When CuPt (space group P-6m2) is calculated with DFT-PBEsol, the density of states within about 0.2 eV of the Fermi energy is 0.417 states/eV per atom and the mean magnitude of the group velocity on the Fermi surface is 7.539 10⁵ m/s.